Calculated properties

When P6_3mc GaN with a substitutional B_Ga concentration of 6.1×10²⁰ cm⁻³ (1.39% of Ga sites) (neutral dopants arranged periodically, fixed undoped r2SCAN cell, without spin-orbit interaction) is calculated with r2SCAN (remark: the same calculation in HSE06 missed its lab check), the computed doping-induced change in the separation of the host-like conduction and valence band edges is -0.022 eV.
We ran PBEsol on the band of the symmetric Sn-C stretch of CH3 bonded to Sn (one mode per cell) at the reacting site after the step O-SnMe3* + H2O → O-SnMe2(OH)* + CH4 (earlier: SnMe4 binds at O-H and loses Me as CH4) on a-InGaZnO<sub>4</sub> surface at a coverage of 6.9 OH/nm² (1.2 nm² per periodic cell) (remark: such values missed their lab check in r2SCAN+rVV10; one small patch, and a learned potential made the glass; another conformer than in r2SCAN+rVV10; the product may have lower forms) and found that its harmonic vibrational frequency is 507 1/cm.
We ran r2SCAN+rVV10 on rev-vdW-DF2 geometries on an ordered monolayer of the phosphonic acid C12H27O3P (R-PO(OH)2 → RPO3H* + H*, R = dodecyl, H* on a surface anion) on bare tetragonal SrTiO3(001), TiO2-ended (remark: not checked against measurements; a small difference, which magnifies errors) and found that its ΔE per added molecule (2.20 → 3.30 molecules/nm², ΔE < 0 favorable) is -4.9 eV.
When adsorbed IrCl3 on Ir(111) with preadsorbed O at 9.7 atoms/nm² (1.03 nm² cell) is calculated with r2SCAN+rVV10//rev-vdW-DF2 (remark: the same calculation in rev-vdW-DF2 missed its lab check on clean surfaces; the layer rearranges into a higher form than its reference, and a lower one may exist; the search may have missed a lower arrangement of the layer), the adsorption energy E<sub>ads</sub> (negative = bound) is -3.10 eV.
We ran r2SCAN on N on O's site next to a vacancy of Zn in wurtzite ZnO in P63mc (charge -2, Cs symmetry, local vibrational mode: the highest of 3) and found that its kinetic energy distribution (KED) fraction for the N atom in the defect is 0.86, its kinetic energy fraction of the mode localized on the larger contributor of the 2 Zn neighbors at 1.90 Å from the defect N is 0.04, its lesser of the fractional contributions to the mode kinetic energy from the 2 Zn neighbours 1.90 Å away from the N of the defect is 0.04 and its angle between the c axis and the displacement of the defect N atom is 88 degrees.
When an ordered monolayer of the phosphonic acid C11H26NO3P (R-PO(OH)2 → RPO3H* + ½ H2, R = 11-aminoundecyl) on bare (100) surface of TiN (coverage 3.74 molecules nm⁻², 1 per surface cell) is calculated with rev-vdW-DF2 (remark: not checked against measurements), the average reaction energy per adsorbate (uncoated surface and gas as reference, negative = favourable) is -4.00 eV, the areal reaction energy ΔE/A (uncoated surface and gas as reference, ΔE < 0 favorable) is -14.9 eV/nm² and the substrate workfunction (WF) before SAM deposition is 3.20 eV.
When interstitial N in rhombohedral Bi2Se3 in R-3m is calculated with r2SCAN+rVV10 (remark: this charge state isn't settled), the QTAIM charge of the N atom with the defect in the +3 charge state is -1.12 e and the QTAIM charge of the N atom with the defect in the +1 charge state is -1.18 e.
When an additional Mo atom in BPSG containing three B and two P atoms for every 14 Si atoms (charge state q = +2, electron chemical potential at midgap, average over the cells' most stable sites) is calculated with r2SCAN (remark: not checked against measurements; the glass is a bond-switching model), the solution energy relative to bulk Mo is 3.97 eV and the dissolution energy with respect to a free Mo atom is -1.64 eV.
When an O atom (bonded to 1 In and 2 Ga; 3.96 Å from the defect) at an O vacancy (charge 0; the missing O was bonded to 3 In and 1 Ga; nearest metals In at 1.7 Å, In at 2.0 Å, In at 2.4 Å, Ga at 2.4 Å and Ga at 3.4 Å) in a-InGaO (In:Ga = 1:1) is calculated with r2SCAN (remark: such values missed their lab check; a learned potential made the glass; the sign means little, as η is near 1), the ¹⁷O quadrupolar coupling constant C_Q is -3.99 MHz and the electric field gradient asymmetry parameter is 0.90.
When the CH<sub>3</sub>C(CH<sub>2</sub>)OH/W(110) adsorption system is calculated with rev-vdW-DF2, the change in zero-point vibrational energy (ZPVE) upon adsorption is -0.05 eV, the q<sub>ads</sub> (Bader) is -0.80 e, the adsorption-induced work function change at a coverage of one adsorbate per 1.14 nm² is -0.67 eV and the highest harmonic vibrational frequency of the adsorbate is 3514 1/cm.
We ran HSE06-D3(BJ)//r2SCAN+rVV10 on a neutral P atom on C's site in H-terminated 2×1 surface of 3C-SiC(001) (in-plane supercell area 1.52 nm²) (remark: r2SCAN+rVV10 missed its lab check; a carrier lies partly on the slab's underside; its electronic state is in doubt) and found that its E<sub>seg</sub>, L8 → L2 (negative if favorable) is -0.49 eV, its segregation energy from the eighth atomic layer to the fourth atomic layer (between the dimer rows) (negative if favourable) is -0.08 eV, its segregation energy from the eighth atomic layer to the fourth atomic layer (under a dimer row) (negative if favourable) is 0.44 eV and its segregation energy from layer 8 to layer 6, negative if favorable is 0.18 eV.
We ran r2SCAN+rVV10 on rescaled rev-vdW-DF2 geometries on one Br atom replacing an Ti atom in the topmost plane of the C54-TiSi<sub>2</sub>(131) surface terminated by both Si and Ti (a < b < c setting, Br relaxes off-site) (remark: the same calculation in rev-vdW-DF2 missed its lab check on pure metals; metastable, as the impurity lies lower away from the site; reference state: a host atom moved far off its site; reference state: metastable, as a structure with a displaced host atom lies lower) and found that its segregation energy ΔE<sub>seg</sub> referenced to a like site 4.6 Å beneath the surface (negative values favour this site) is -5.35 eV.
When P on Si's site next to P on Si's site in ZrSiO4 in I41/amd (in its lowest form at each charge) is calculated with DD-r2SCAN (remark: not checked against measurements), the lowest principal value of the force dipole tensor at defect charge q = 0 (positive when it dilates the crystal) is 2.6 eV, the intermediate eigenvalue of the elastic dipole tensor in charge state 0 (positive for lattice expansion) is 3.9 eV and the P<sub>1</sub> in the 0 charge state (elastic dipole principal values ordered P<sub>1</sub> ≥ P<sub>2</sub> ≥ P<sub>3</sub>, positive for dilatation of the crystal) is 7.4 eV.
We ran rev-vdW-DF2 on the band of the antisymmetric C-H stretch of CH3 bonded to C (6 modes per cell) at the reacting site after the step SiH3(NiPr2) → SiH3* + NiPr2* on clean Ru(0001) (1.0 nm² per periodic cell) (remark: not checked against measurements; the product may have lower forms) and found that its IR band intensity per simulation cell (electric field along the surface normal) is 12 km/mol.
When an O atom (neighbours Zn at 1.86 Å (which has 4 O), Zn at 1.88 Å (4 O), Zn at 1.91 Å (4 O)) in a-GaZnO (Ga:Zn = 1:2) (pristine, quenched model 5, 1 eV broadening, energies calibrated against the measured ZnO peak) is calculated with r2SCAN with half a core hole (remark: not checked against measurements; a learned potential made the glass), the oxygen K-edge photoabsorption cross section at peak 1 of 4 is 1.10 Mb, the O K-edge absorption cross section at the 2nd of 4 peaks is 0.78 Mb, the σ<sub>abs</sub> at the 3rd of 4 O K-edge peaks is 0.53 Mb and the O K-edge XAS peak cross-section (peak 4 of 4) is 0.51 Mb.
When Zr dopant on the Zn sublattice at the (21-30)-plane 180° domain wall in wurtzite ZnO (IDB*-type boundary kinked every 2½ cells, advancing by displacement of its kinks, defect in the +2 charge state, 89 Å² of wall per defect) is calculated with LDA on r2SCAN+rVV10 geometries (remark: not checked against measurements; uncorrected for its images' field, which can attract the wall), the E<sub>a</sub> for the wall step through the defect, easier direction is 0.092 eV, the energy barrier for the domain wall to step through the defect in the harder direction is 0.094 eV, the highest overall energy barrier for domain-wall motion past the defect in the easier direction is 0.806 eV and the overall migration barrier of the domain wall past the defect in the harder direction is 0.806 eV.
When the reaction Ni* + Cl* + C2H6(g) → Ni(C2H5)* + HCl(g) at the added Ni atom (originally bonded to 4 Cl) on NiCl<sub>2</sub>(10-14) with an extra NiCl<sub>2</sub> formula unit (1.44 nm² slab cell) is calculated with ωB97M-V//r2SCAN+rVV10 (remark: not checked against measurements), the reaction energy ΔE for taking up the ligand is 1.71 eV.
We ran harmonic transition-state theory on RPBE//rev-vdW-DF2 on the reaction cyclo[C(O)CHCH2CHCHCHCHCH]* → cyclo[CCHCH2CHCHCHCHCH]* + O* on Rh(100) and found that its log10 of the forward rate constant in s⁻¹ at 200 °C is -0.5, its log10 of the forward rate constant in s⁻¹ at 300 °C is 1.9, its log10 of the forward rate constant in s⁻¹ at 400 °C is 3.7 and its log10 of the site-normalized backward rate constant in s⁻¹ at unit coverages, 300 °C is 5.1.
We ran RPBE on r2SCAN geometries on Ta diffusing by the vacancy mechanism in niobium disilicide in P6<sub>2</sub>22, hexagonal (Nb sublattice, paired with V_Nb, rich limits at the elemental references or the onset of spontaneous vacancy formation, other compounds not considered) (remark: the same calculation in r2SCAN missed its lab check; an upper bound; diffusion in real samples may be far faster) and found that its E<sub>a</sub> for diffusion, equilibrium c<sub>v</sub>, Nb-rich is 8.33 eV and its E<sub>a</sub> for diffusion, equilibrium c<sub>v</sub>, Si-rich is 6.75 eV.
When an In atom (bonded to 5 O; 3.98 Å from the defect) at an O vacancy holding two H (charge +2; as one H on metal and a hydroxyl; the missing O was bonded to 1 In and 2 Ga; nearest metals Ga at 1.8 Å, In at 2.2 Å, Ga at 2.5 Å, Ga at 3.4 Å and Ga at 3.8 Å) in a-InGaZnO (In:Ga:Zn = 2:3:1) is calculated with r2SCAN (remark: such values missed their lab check, which had only other elements; a learned potential made the glass), the C_Q(¹¹⁵In) is 213 MHz and the electric field gradient asymmetry parameter is 0.51.
When a free-standing (100) film of 6 cation layers cut from polar orthorhombic (Pca21) HfO2 (polar axis c, 1×2 cell, bare, doped with 1 Ce for Hf per 51 Å² cell, dopants in the outermost cation layer) is calculated with LDA on r2SCAN+rVV10 geometries (remark: the same calculation in r2SCAN+rVV10 missed its lab check; includes a lasting rearrangement of the host), the E(Ce at site) − E(Ce at mid-film), negative if favorable is -1.068 eV per Ce.
When the reaction Co(tmeda)Cl2* → Co(CH3N(CH2)CH2CH2N(CH3)CH3)Cl2* + H* on Co/Si-terminated CoSi(100) precovered with 10.2 H per nm² (1.56 nm² cell, tmeda: tetramethylethylenediamine) is calculated with RPBE//rev-vdW-DF2 (remark: the reactant is unbound in this method, so this means little), the intrinsic activation energy of the surface step, from the adsorbed reactant is 1.69 eV.
We ran r2SCAN with half a core hole on a hydroxyl's O at interstitial H (charge +1) in a-InGaZnO (In:Ga:Zn = 1:2:1) (remark: such values missed their lab check; a learned potential made the glass; some sites include a lasting rearrangement of the glass) and found that its ⟨E<sub>onset</sub>⟩ of O K-edge XAS over the 3 sites bound to 2 In and 1 Zn (σ = 0.25 Mb, 1 eV smearing, energy scale set by the measured ZnO peak) is 533.64 eV, its ⟨E<sub>onset</sub>⟩ of O K-edge XAS over the 5 sites bound to 1 In and 1 Ga (σ = 0.25 Mb, 1 eV smearing, energy scale set by the measured ZnO peak) is 533.74 eV, its photon energy at which the O K-edge absorption cross-section rises to 0.25 Mb (mean of the 3 sites where the absorber is bonded to 1 In, 1 Ga and 1 Zn, 1 eV broadening, calibrated on the experimental ZnO peak) is 534.04 eV, its O K-edge NEXAFS centroid position (528 to 548 eV, broadened by 1 eV, energy axis calibrated on the experimental ZnO peak, mean of 32 absorbing sites) is 540.23 eV, its lowest O K-edge XAS centroid among 32 sites (528–548 eV window, 1 eV broadening, aligned to the experimental peak of ZnO) is 539.66 eV and its centre of gravity of the oxygen K-edge X-ray absorption from 528 to 548 eV, with 1 eV broadening and the energy scale set by the measured ZnO peak, largest of 32 site values is 540.83 eV.
When O adsorbed at 1.6 per nm² on Cl-terminated Ge(111) (one Cl on each top Ge) (1.25 nm² slab cell) is calculated with r2SCAN+rVV10 (remark: a rebuilt layer, which a real surface needn't reach; this method missed its lab check on level shifts), the modification-induced vacuum level shift, measured against the potential deep inside the slab is 0.10 eV.
We ran ωB97M-V/SMD//B3LYP-D4 with 12 explicit outer waters on the aqueous equilibrium [Cd(C2H6O7P2)(H2O)4] ⇌ [Cd(C2H5O7P2)(H2O)4]⁻ + H⁺ (ligand, in any protonation state: 1-hydroxyethane-1,1-diphosphonate) (remark: this method missed its lab check; the method's mean absolute error on like measurements is 1.6 log units) and found that its acid dissociation constant (pKa) at 25 °C is 5.5 and its Δ<sub>r</sub>G° at 25 °C is 31.2 kJ/mol.
We ran r2SCAN on cleavage on the (101) plane of PdSi in Pnma (MnP-type structure, axes b < a < c, cut between atomic planes 0.85 Å apart, with Si outermost on both sides) and found that its rigid decohesion energy at an opening of 1.4 Å is 2.551 J/m2, its rigid decohesion energy at an opening of 1.9 Å is 2.901 J/m2, its rigid decohesion energy at an opening of 2.6 Å is 3.107 J/m2, its rigid decohesion energy at an opening of 3.6 Å is 3.205 J/m2 and its unrelaxed cleavage energy at full separation is 3.245 J/m2.
When Pt on the Ti site in rutile (titanium dioxide) (spin-polarized, total moment 2 μB at charge state +2 and 1 μB at charge state +1) is calculated with r2SCAN (remark: the spin is unsure; depends on the cell's size; from an extrapolated curve; such barriers missed their lab check, and real ones can be far lower), the Marcus activation energy for electron capture by the defect in charge state +2 is 1.30 eV.
We ran HISS on N on Si's site near the interface of pseudomorphic Si0.75Ge0.25 on Si(001) (Si side of interface 1, 2.4 Å in, site bound to 4 Si) (remark: one site in one model; the same calculation in HSE06 missed its lab check) and found that its effective correlation energy U (negative for negative-U behavior), charge state 0 is 0.76 eV.
We ran HSE06 on r2SCAN geometries on an O atom (bonded to 1 Ga and 2 Zn; 3.15 Å from the defect) at an O vacancy (charge 0; the missing O was bonded to 3 Ga; nearest metals Ga at 1.6 Å, Ga at 1.7 Å, Ga at 2.4 Å, Zn at 3.0 Å and Zn at 3.4 Å) in a-GaZnO (Ga:Zn = 1:1) (remark: such values missed their lab check; a learned potential made the glass) and found that its ¹⁷O quadrupolar coupling constant C_Q is 5.07 MHz.
We ran r2SCAN on r2SCAN+rVV10 geometries on the reaction Al-N + H2 → Al-H + H-N of one molecule with one Al-N bond in Al<sub>3</sub>O<sub>3</sub>N (amorphous) (one representative site: d(Al–N) = 1.85 Å, attacked Al neighbors 2 O + 2 N, leaving N neighbors 4 Al, ∠Al–N–Al = 85°, 107°, 125° from this bond) (remark: not checked against measurements; a learned potential made the glass; the search is unsure in glasses with a metal) and found that its initial-state energy (molecule next to the bond) referenced to the free gas and the bare glass is 1.62 eV.
We ran r2SCAN on HSE06 geometries on W on the Ga site in zinc-blende gallium arsenide (charge 0, spin 1/2, about D2d symmetry, nucleus: Ga with 4 As at 2.45 to 2.46 Å, 8.02 Å from the atom with the most spin, mean of 4 alike) (remark: the ground state is unsure; the isotropic part lacks core polarization; in a test radical the isotropic part was over 25% off the all-electron value) and found that its isotropic hf interaction constant a of ⁶⁹Ga is 7.71 MHz and its b(⁶⁹Ga) (axial hf term, A∥ = a + 2b) is 0.53 MHz.
When SiH<sub>3</sub>Cl adsorbed on the CO-precovered Si-terminated NiSi<sub>2</sub>(111) surface (7.8 CO/nm²) (slab cell with a surface area of 1.15 nm²) is calculated with rev-vdW-DF2 (remark: the surface itself rearranges; the layer rearranges into a lower form than its reference; an adsorbed state may be short-lived; the layer has a lower arrangement that the search missed; the layer is metastable), the q<sub>ads</sub> (Bader) is 0.04 e, the ΔWF on adsorption is -0.23 eV and the highest harmonic vibrational frequency of the adsorbate is 2205 1/cm.